1. copper monoxide (P42/mmc), Pb_Cu, 25% Pb: v2-sregTM electronic DOS in a window of about ±0.4 eV centered on the Fermi energy 0.435 states/eV per atom
2. RuNi4Si10 (R-3m), Ge_Si (site 4 of 5), 10% Ge: OFR2 electronic DOS in a window of about ±0.4 eV centered on the Fermi energy 0.279 states/eV per atom
3. YNiGa (Pnma), Ni_Y⁰, 24-atom cell: r²SCAN electronic DOS in a window of about ±0.4 eV centered on the Fermi energy 0.636 states/eV per atom
4. Hf2TiTe6 (P-3m1), V_Te⁰ (site 2 of 3), 36-atom cell: optPBE-vdW electronic DOS in a window of about ±0.4 eV centered on the Fermi energy 0.450 states/eV per atom
5. TaIrRhZn (I-4m2): r²SCAN electronic DOS in a window of about ±0.4 eV centered on the Fermi energy 0.282 states/eV per atom
6. Co4AgSe8 (I-4m2), Ag_Co⁰, 26-atom cell: r²SCAN electronic DOS in a window of about ±0.4 eV centered on the Fermi energy 0.527 states/eV per atom
7. D019 MoIr3: r²SCAN electronic DOS in a window of about ±0.4 eV centered on the Fermi energy 0.610 states/eV per atom
8. YCoGa (P31m), Hg_Ga, 1 in 9: r²SCAN (remark: doubtful: the cells may differ in a second way, such as a distortion that only some of them made, so their differences needn't come from the stated change) electronic DOS in a window of about ±0.4 eV centered on the Fermi energy 0.811 states/eV per atom
9. YSc2InN (P4/mmm): r²SCAN electronic DOS in a window of about ±0.4 eV centered on the Fermi energy 0.472 states/eV per atom
10. ordered W0.5Mo2.5Al (P-4m2), V_W⁰, 32-atom cell: MS0 electronic DOS in a window of about ±0.4 eV centered on the Fermi energy 0.528 states/eV per atom
11. BaGa4 (I4/mmm), La_Ba, 1 in 5: HSE06 electronic DOS in a window of about ±0.4 eV centered on the Fermi energy 0.212 states/eV per atom
12. Sr4IrPd (C2/c): r²SCAN+SOC electronic DOS in a window of about ±0.4 eV centered on the Fermi energy 0.493 states/eV per atom
13. Hf2Ti3Al2C3 (R-3m), Al_Ti⁰ (6-fold site), 40-atom cell: r²SCAN+SOC electronic DOS in a window of about ±0.4 eV centered on the Fermi energy 0.292 states/eV per atom
14. Y6CoSn2 (P31m), Al_Sn, 1 in 6: HSE12s electronic DOS in a window of about ±0.4 eV centered on the Fermi energy 0.885 states/eV per atom
15. HfWSi (Pnma), Zn substituting for W, 1 in 8: HSE06 electronic DOS in a window of about ±0.4 eV centered on the Fermi energy 0.307 states/eV per atom
16. YTaN2 (P63/mmc), La_Y, 1 in 8: PBEsol electronic DOS in a window of about ±0.4 eV centered on the Fermi energy 0.069 states/eV per atom
17. LaNiBi (P63/mmc), In substituting for Bi, 1 in 12: r²SCAN+SOC electronic DOS in a window of about ±0.4 eV centered on the Fermi energy 0.565 states/eV per atom
18. TiVS2 (P-31m): vdW-DF2 electronic DOS in a window of about ±0.4 eV centered on the Fermi energy 0.988 states/eV per atom
19. Cr3Se4 (P-1), neutral Se vacancy (4-fold site), 28-atom cell: AM05 electronic DOS in a window of about ±0.4 eV centered on the Fermi energy 0.465 states/eV per atom, spin polarization near EF -0.62 %, total magnetic moment per cell 0.105 Bohr magnetons, largest local magnetic moment (spin contribution) 3.417 Bohr magnetons
20. Hf8C4N3 (C2/m), Ti substituting for Hf (next to 4 C and 1 N), 1 in 16: HSE06 electronic DOS in a window of about ±0.4 eV centered on the Fermi energy 0.203 states/eV per atom
21. MgYCu (P-62m), Lu substituting for Y, 5.56% Lu: r²SCAN electronic DOS in a window of about ±0.4 eV centered on the Fermi energy 0.798 states/eV per atom
22. Y3ZnN (Cmcm): PBEsol electronic DOS in a window of about ±0.4 eV centered on the Fermi energy 0.832 states/eV per atom, Hill shear modulus 41.86 GPa, Young's modulus (Voigt–Reuss–Hill average) 106.6 GPa, Poisson's ratio (Voigt–Reuss–Hill average) 0.273, longitudinal sound velocity vl (polycrystalline) 4.908 km/s, polycrystalline transverse sound velocity 2.743 km/s
23. B1 uranium monoarsenide, V_U⁰, 32-atom cell: r²SCAN electronic DOS in a window of about ±0.4 eV centered on the Fermi energy 1.293 states/eV per atom, spin polarization near EF 70.09 %, largest local magnetic moment (spin contribution) 2.293 Bohr magnetons
24. Nb3Te4 (P63/m), Se_Te (6-fold site), 1 in 16: r²SCAN+rVV10+SOC electronic DOS in a window of about ±0.4 eV centered on the Fermi energy 0.397 states/eV per atom
25. Ta6MoC7 (C2/m), Hf substituting for Ta (site 1 of 3), 1 in 18: TM electronic DOS in a window of about ±0.4 eV centered on the Fermi energy 0.334 states/eV per atom
26. ordered InP0.875As0.125 (Pmmm): HSE06 electronic DOS in a window of about ±0.4 eV centered on the Fermi energy 0.366 states/eV per atom
27. Ta2W5 (R-3m), Mo_W (next to 4 Ta and 4 W), 1 in 20: r²SCAN+SOC electronic DOS in a window of about ±0.4 eV centered on the Fermi energy 0.396 states/eV per atom
28. Ta3B4 (Immm), O_B (9-fold site), 1 in 20: r²SCAN electronic DOS in a window of about ±0.4 eV centered on the Fermi energy 0.252 states/eV per atom
29. GeCr2VSe6 (R3), H_i⁰, 40-atom cell: PBEsol electronic DOS in a window of about ±0.4 eV centered on the Fermi energy 0.445 states/eV per atom, spin polarization near EF 64.65 %, total magnetic moment per cell 28.22 Bohr magnetons
30. Fe2Si (P-3m1): EV93 electronic DOS in a window of about ±0.4 eV centered on the Fermi energy 0.579 states/eV per atom, spin polarization near EF 35.43 %, largest local magnetic moment (spin contribution) 2.614 Bohr magnetons
31. TiPt8 (I4/mmm), Li_Pt (next to 11 Pt and 1 Ti), 12.5% Li: HSE06 electronic DOS in a window of about ±0.4 eV centered on the Fermi energy 0.411 states/eV per atom
32. ordered WVS2.5Te1.5 (Pm), W_V⁰ (5-fold site), 24-atom cell: LDA electronic DOS in a window of about ±0.4 eV centered on the Fermi energy 0.457 states/eV per atom